We ran r2SCAN+rVV10 on a C atom (in C2H6Al; bonded to 3 H and Al; one of 2 alike) of reacted AlMe3 (split into C2H6Al (on F and O) and CH3 (on Si)) on amorphous SiO2 surface with F at an areal density of 4.1 atoms/nm² (coverage 0.69 per nm²) (remark: one small patch, and a learned potential made the glass; the surface is metastable, as it has a lower form; other products may be lower) and found that its bonded C–H distance is 1.09 angstrom, its bonded C–Al distance is 1.94 angstrom and its Δz above the uppermost heavy atom of the adsorbate-free surface is 2.3 angstrom.